Calculated properties

[r2SCAN meta-GGA] amorphous Ga-Zn oxide (Ga:Zn = 1:1), O atom (neighbours Ga at 1.84 Å (which has 3 O), Ga at 1.90 Å (4 O), Zn at 1.96 Å (4 O); 2.84 Å from the defect) at an O vacancy holding one H (charge +1; as H on metal; the missing O was bonded to 1 Ga and 3 Zn; nearest metals Ga at 1.9 Å, Zn at 2.1 Å, Zn at 2.7 Å, Ga at 2.8 Å and Zn at 3.1 Å) (remark: such values missed their lab check; a learned potential made the glass): nuclear quadrupole coupling constant C_Q of ¹⁷O = 5.78 MHz, EFG tensor asymmetry = 0.54
[LAK on r²SCAN geometries] indium zinc oxide (amorphous, 1 In per 2 Zn), O atom (neighbours Zn at 1.92 Å (which has 3 O), Zn at 1.93 Å (4 O), Zn at 1.97 Å (4 O), Zn at 2.13 Å (5 O); 3.31 Å from the defect) at an O vacancy (charge +2; the missing O was bonded to 1 In and 3 Zn; nearest metals Zn at 2.3 Å, In at 2.4 Å, Zn at 2.8 Å, Zn at 2.9 Å and Zn at 3.0 Å) (remark: such values missed their lab check; a learned potential made the glass): nuclear quadrupole coupling constant C_Q of ¹⁷O = 2.54 MHz, EFG tensor asymmetry = 0.56
[HSE06 on r²SCAN geometries] indium gallium oxide (amorphous, 2 In per 1 Ga), O atom (bonded to 2 In and 1 Ga; 3.44 Å from the defect) at an O vacancy holding one H (charge +1; as H on metal; the missing O was bonded to 4 In; nearest metals In at 2.2 Å, In at 2.2 Å, In at 2.5 Å, In at 2.6 Å and Ga at 3.6 Å) (remark: such values missed their lab check; a learned potential made the glass): nuclear quadrupole coupling constant C_Q of ¹⁷O = 4.49 MHz
[HSE06 on r²SCAN geometries] indium zinc oxide (amorphous, 2 In per 1 Zn), O atom (bonded to 3 In and 1 Zn; 3.20 Å from the defect) at an O vacancy holding two H (charge 0; as two H on metals; the missing O was bonded to 4 In; nearest metals In at 1.7 Å, In at 2.4 Å, In at 2.4 Å, In at 2.8 Å and Zn at 3.7 Å) (remark: such values missed their lab check; a learned potential made the glass; includes a lasting rearrangement of the glass): nuclear quadrupole coupling constant C_Q of ¹⁷O = 1.71 MHz
[HSE06 on r²SCAN geometries] gallium zinc oxide (amorphous, 1 Ga per 2 Zn), O atom (bonded to 2 Ga and 1 Zn; to 3 Ga and 1 Zn without the defect; 1.68 Å from the defect) at interstitial H (charge -1; as a hydroxyl; nearest metals Zn at 2.5 Å, Ga at 2.5 Å, Zn at 2.6 Å, Ga at 2.7 Å and Zn at 2.8 Å) (remark: such values missed their lab check; a learned potential made the glass; it may ionize in a larger cell; metals trap two of the electrons, and in HSE06 such forms are almost never as stable as charge +1): nuclear quadrupole coupling constant C_Q of ¹⁷O = -3.25 MHz
[r2SCAN meta-GGA] amorphous In-Ga-Zn-O (In:Ga:Zn = 3:1:2), O atom (bonded to 1 In, 1 Ga and 2 Zn; 3.33 Å from the defect) at an O vacancy (charge 0; the missing O was bonded to 1 In and 2 Zn; nearest metals Zn at 1.7 Å, Zn at 1.8 Å, In at 1.8 Å, In at 3.2 Å and Ga at 3.5 Å) (remark: such values missed their lab check; a learned potential made the glass; the sign means little, as η is near 1): nuclear quadrupole coupling constant C_Q of ¹⁷O = 1.47 MHz, EFG tensor asymmetry = 0.93
[r2SCAN meta-GGA] amorphous In-Ga-Zn-O (In:Ga:Zn = 5:1:3), O atom (bonded to 3 In and 1 Zn; 3.86 Å from the defect) at interstitial H (charge +1; as a hydroxyl; nearest metals Zn at 2.4 Å, Zn at 2.5 Å, Zn at 2.5 Å, In at 2.6 Å and In at 2.7 Å) (remark: such values missed their lab check; a learned potential made the glass; the structure isn't a minimum in HSE06; includes a lasting rearrangement of the glass): nuclear quadrupole coupling constant C_Q of ¹⁷O = -2.76 MHz, EFG tensor asymmetry = 0.72
[LAK on r²SCAN geometries] indium zinc oxide (amorphous, 1 In per 1 Zn), O atom (bonded to 1 In and 3 Zn; 3.20 Å from the defect) at an O vacancy holding two H (charge +2; as one H on metal and a hydroxyl; the missing O was bonded to 3 In and 1 Zn; nearest metals Zn at 1.8 Å, In at 2.2 Å, In at 2.3 Å, In at 2.8 Å and In at 3.0 Å) (remark: such values missed their lab check; a learned potential made the glass): nuclear quadrupole coupling constant C_Q of ¹⁷O = -1.36 MHz
[HSE06 on r²SCAN geometries] low-density a-InGaZnO4 (ρ = 5.24 g/cm³), O atom (bonded to 1 Ga and 2 Zn; 3.15 Å from the defect) at an O vacancy with one H 2.8 Å away (charge -1; as H on metal; the missing O was bonded to 2 Ga and 2 Zn; the metals nearest to the vacant site are Ga at 1.5 Å, Ga at 1.6 Å, Zn at 2.5 Å, Zn at 2.8 Å and Ga at 3.6 Å) (remark: such values missed their lab check; a learned potential made the glass; metals trap two of the electrons, and in HSE06 such forms are almost never as stable as charge +1): nuclear quadrupole coupling constant C_Q of ¹⁷O = -4.10 MHz
[LAK on r²SCAN geometries] am-In2O3, O atom (bonded to 4 In at 2.10 to 2.41 Å), defect-free, quenched sample 6 (remark: such values missed their lab check; a learned potential made the glass): nuclear quadrupole coupling constant C_Q of ¹⁷O = 2.18 MHz
[HSE06 on r²SCAN geometries] amorphous In-Ga-Zn-O (In:Ga:Zn = 3:2:1), O atom (bonded to 1 In, 2 Ga and 1 Zn; 2.83 Å from the defect) at an O vacancy holding one H (charge -1; as H on metal; the missing O was bonded to 2 In, 1 Ga and 1 Zn; nearest metals Ga at 2.1 Å, In at 2.1 Å, Zn at 2.5 Å, In at 2.5 Å and In at 3.6 Å) (remark: such values missed their lab check; a learned potential made the glass; metals trap two of the electrons, and in HSE06 such forms are almost never as stable as charge +1; includes a lasting rearrangement of the glass): nuclear quadrupole coupling constant C_Q of ¹⁷O = 3.05 MHz
[HSE06 on r²SCAN geometries] amorphous In-Ga-Zn-O (In:Ga:Zn = 1:2:1), O atom (bonded to 1 In, 1 Ga and 1 Zn; 2.66 Å from the defect) at interstitial H (charge +1; as a hydroxyl; nearest metals Ga at 2.4 Å, Zn at 2.6 Å, Ga at 2.7 Å, Ga at 3.3 Å and In at 3.4 Å) (remark: such values missed their lab check; a learned potential made the glass): nuclear quadrupole coupling constant C_Q of ¹⁷O = 6.13 MHz
[LAK on r²SCAN geometries] amorphous In-Zn oxide (In:Zn = 1:3), O atom (bonded to 2 In and 1 Zn; 3.97 Å from the defect) at an O vacancy with one H 2.2 Å away (charge -1; as H on metal; the missing O was bonded to 1 In and 3 Zn; the metals nearest to the vacant site are Zn at 1.6 Å, In at 1.9 Å, Zn at 2.1 Å, Zn at 2.2 Å and Zn at 3.2 Å) (remark: such values missed their lab check; a learned potential made the glass; the structure isn't a minimum in HSE06; it may ionize in a larger cell; metals trap two of the electrons, and in HSE06 such forms are almost never as stable as charge +1; the sign means little, as η is near 1): nuclear quadrupole coupling constant C_Q of ¹⁷O = 3.58 MHz
[LAK on r²SCAN geometries] amorphous In-Ga-Zn oxide (In:Ga:Zn = 1:1:4), O atom (bonded to 2 In and 1 Zn; to 2 In and 2 Zn without the defect; 3.18 Å from the defect) at an O vacancy (charge +2; the missing O was bonded to 1 In, 1 Ga and 2 Zn; nearest metals Zn at 2.6 Å, In at 2.6 Å, Ga at 2.7 Å, Zn at 2.8 Å and Ga at 3.2 Å) (remark: such values missed their lab check; a learned potential made the glass; the sign means little, as η is near 1): nuclear quadrupole coupling constant C_Q of ¹⁷O = 3.76 MHz
[HSE06 on r²SCAN geometries] am-Ga2O3, O atom (bonded to 3 Ga; 2.45 Å from the defect) at an O vacancy (charge +2; the missing O was bonded to 3 Ga; nearest metals Ga at 1.8 Å, Ga at 2.1 Å, Ga at 2.4 Å, Ga at 2.8 Å and Ga at 3.3 Å) (remark: such values missed their lab check; a learned potential made the glass; the structure isn't a minimum in HSE06; includes a lasting rearrangement of the glass): nuclear quadrupole coupling constant C_Q of ¹⁷O = 6.56 MHz
[r²SCAN with semicore states] amorphous In-Ga-Zn-O (In:Ga:Zn = 1:3:6), O atom (bonded to 4 Zn at 1.97 to 2.07 Å), defect-free, quenched sample 7 (remark: such values missed their lab check; a learned potential made the glass): nuclear quadrupole coupling constant C_Q of ¹⁷O = 1.97 MHz
[HSE06 on r²SCAN geometries] amorphous In-Ga-Zn-O (In:Ga:Zn = 1:4:1), O atom (bonded to 3 Ga; 3.08 Å from the defect) at an O vacancy (charge 0; the missing O was bonded to 3 Ga; nearest metals Ga at 1.5 Å, Ga at 1.7 Å, Ga at 2.5 Å, Ga at 3.3 Å and Ga at 3.5 Å) (remark: such values missed their lab check; a learned potential made the glass): nuclear quadrupole coupling constant C_Q of ¹⁷O = 4.37 MHz
[HSE06 on r²SCAN geometries] amorphous In-Ga-Zn-O (In:Ga:Zn = 2:3:1), O atom (bonded to 2 In, 1 Ga and 1 Zn; 3.77 Å from the defect) at interstitial H (charge -1; as H on metal; nearest metals Ga at 1.7 Å, In at 2.2 Å, Ga at 2.8 Å, Zn at 2.9 Å and In at 3.0 Å) (remark: such values missed their lab check; a learned potential made the glass; usually not the lowest form at this charge; includes a lasting rearrangement of the glass): nuclear quadrupole coupling constant C_Q of ¹⁷O = -2.57 MHz
[LAK on r²SCAN geometries] indium gallium oxide (amorphous, 1 In per 2 Ga), O atom (bonded to 1 In and 2 Ga; 3.37 Å from the defect) at an O vacancy holding one H (charge +1; as H on metal; the missing O was bonded to 1 In and 2 Ga; nearest metals Ga at 1.9 Å, In at 2.2 Å, Ga at 2.3 Å, Ga at 3.1 Å and Ga at 3.7 Å) (remark: such values missed their lab check; a learned potential made the glass): nuclear quadrupole coupling constant C_Q of ¹⁷O = 5.09 MHz
[LAK on r²SCAN geometries] amorphous In-Ga-Zn-O (In:Ga:Zn = 5:1:6), O atom (bonded to 3 In; 2.65 Å from the defect) at an O vacancy holding one H (charge -1; as H on metal; the missing O was bonded to 3 In and 1 Ga; nearest metals In at 2.2 Å, In at 2.6 Å, Ga at 2.7 Å, In at 2.8 Å and In at 3.3 Å) (remark: such values missed their lab check; a learned potential made the glass; it may ionize in a larger cell; metals trap two of the electrons, and in HSE06 such forms are almost never as stable as charge +1): nuclear quadrupole coupling constant C_Q of ¹⁷O = 3.98 MHz
[LAK on r²SCAN geometries] amorphous In-Zn oxide (In:Zn = 1:5), O atom (bonded to 1 In and 3 Zn; 3.96 Å from the defect) at interstitial H (charge +1; as a hydroxyl; nearest metals Zn at 2.3 Å, Zn at 2.4 Å, In at 2.5 Å, In at 2.7 Å and Zn at 2.9 Å) (remark: such values missed their lab check; a learned potential made the glass): nuclear quadrupole coupling constant C_Q of ¹⁷O = 2.23 MHz
[LAK on r²SCAN geometries] gallium zinc oxide (amorphous, 2 Ga per 1 Zn), O atom (bonded to 3 Ga and 1 Zn; to 2 Ga and 1 Zn without the defect; 3.80 Å from the defect) at an O vacancy holding two H (charge 0; as two H on metals; the missing O was bonded to 2 Ga and 1 Zn; nearest metals Ga at 2.0 Å, Zn at 2.0 Å, Ga at 2.3 Å, Ga at 3.2 Å and Ga at 3.2 Å) (remark: such values missed their lab check; a learned potential made the glass): nuclear quadrupole coupling constant C_Q of ¹⁷O = 2.09 MHz
[LAK on r²SCAN geometries] amorphous Ga-Zn oxide (Ga:Zn = 5:1), O atom (bonded to 2 Ga and 1 Zn; 3.22 Å from the defect) at an O vacancy (charge +2; the missing O was bonded to 2 Ga and 2 Zn; nearest metals Ga at 2.2 Å, Ga at 2.4 Å, Zn at 2.5 Å, Zn at 2.8 Å and Ga at 3.4 Å) (remark: such values missed their lab check; a learned potential made the glass): nuclear quadrupole coupling constant C_Q of ¹⁷O = 4.44 MHz
[LAK on r²SCAN geometries] indium zinc oxide (amorphous, 5 In per 1 Zn), O atom (bonded to 3 In and 1 Zn at 2.04 to 2.24 Å), defect-free, quenched sample 5 (remark: such values missed their lab check; a learned potential made the glass): nuclear quadrupole coupling constant C_Q of ¹⁷O = 3.09 MHz
[LAK on r²SCAN geometries] indium gallium oxide (amorphous, 1 In per 1 Ga), O atom (bonded to 1 In and 2 Ga; 2.77 Å from the defect) at interstitial H (charge -1; as H on metal; nearest metals Ga at 1.6 Å, In at 2.0 Å, Ga at 2.7 Å, In at 2.7 Å and Ga at 3.3 Å) (remark: such values missed their lab check; a learned potential made the glass; usually not the lowest form at this charge): nuclear quadrupole coupling constant C_Q of ¹⁷O = 4.93 MHz
[r2SCAN meta-GGA] amorphous In-Ga-Zn-O (In:Ga:Zn = 1:1:2), O atom (bonded to 2 In and 1 Zn; to 3 In and 1 Zn without the defect; 3.72 Å from the defect) at an O vacancy holding two H (charge 0; as two H on metals; the missing O was bonded to 2 In and 2 Zn; nearest metals Zn at 1.8 Å, In at 2.2 Å, In at 2.4 Å, Zn at 2.6 Å and Ga at 3.3 Å) (remark: such values missed their lab check; a learned potential made the glass): nuclear quadrupole coupling constant C_Q of ¹⁷O = 3.34 MHz, EFG tensor asymmetry = 0.56
[LAK on r²SCAN geometries] amorphous In-Ga-Zn oxide (In:Ga:Zn = 2:1:1), O atom (bonded to 2 In, 1 Ga and 1 Zn at 1.87 to 2.36 Å), defect-free, quenched sample 8 (remark: such values missed their lab check; a learned potential made the glass): nuclear quadrupole coupling constant C_Q of ¹⁷O = -2.27 MHz
[LAK on r²SCAN geometries] amorphous In-Ga-Zn-O (In:Ga:Zn = 2:1:2), O atom (bonded to 1 In, 1 Ga and 2 Zn at 1.98 to 2.19 Å), defect-free, quenched sample 5 (remark: such values missed their lab check; a learned potential made the glass): nuclear quadrupole coupling constant C_Q of ¹⁷O = 2.31 MHz
[r2SCAN meta-GGA] indium gallium oxide (amorphous, 1 In per 5 Ga), O atom (bonded to 3 Ga; 2.88 Å from the defect) at an O vacancy holding one H (charge +1; as H on metal; the missing O was bonded to 3 Ga; nearest metals Ga at 1.9 Å, Ga at 2.2 Å, Ga at 2.5 Å, Ga at 3.4 Å and Ga at 3.4 Å) (remark: such values missed their lab check; a learned potential made the glass; includes a lasting rearrangement of the glass): nuclear quadrupole coupling constant C_Q of ¹⁷O = 4.67 MHz, EFG tensor asymmetry = 0.68
[HSE06 on r²SCAN geometries] amorphous In-Ga-Zn-O (In:Ga:Zn = 4:1:1), O atom (bonded to 1 In, 1 Ga and 1 Zn; 2.65 Å from the defect) at an O vacancy holding one H (charge +1; as H on metal; the missing O was bonded to 2 In, 1 Ga and 1 Zn; nearest metals Ga at 1.6 Å, Zn at 2.1 Å, In at 2.4 Å, In at 2.5 Å and Ga at 3.2 Å) (remark: such values missed their lab check; a learned potential made the glass): nuclear quadrupole coupling constant C_Q of ¹⁷O = 6.09 MHz
[LAK on r²SCAN geometries] indium gallium oxide (amorphous, 3 In per 1 Ga), O atom (bonded to 3 In and 1 Ga at 1.98 to 2.37 Å), defect-free, quenched sample 6 (remark: such values missed their lab check; a learned potential made the glass; the sign means little, as η is near 1): nuclear quadrupole coupling constant C_Q of ¹⁷O = 2.18 MHz
[r2SCAN meta-GGA] amorphous In-Ga-Zn-O (In:Ga:Zn = 10:1:1), O atom (bonded to 4 In; 3.68 Å from the defect) at an O vacancy (charge 0; the missing O was bonded to 4 In; nearest metals In at 1.8 Å, In at 2.0 Å, In at 2.4 Å, In at 2.7 Å and In at 3.9 Å) (remark: such values missed their lab check; a learned potential made the glass): nuclear quadrupole coupling constant C_Q of ¹⁷O = 1.54 MHz, EFG tensor asymmetry = 0.56